Q: What does HSE give for Rh1 Ta1 (Cmmm, #65)?
A: The theoretical band gap is 0.00 eV.
In the lab, Rh1 Ta1 (phase not stated) shows a band gap of 0 eV (a metal, no gap).

Q: What does GW (G₀W₀@HSE06) give for Ba1 O4 Sr1 (C2/m, #12) (P = 16 GPa)?
A: The theoretical band gap is 4.99 eV.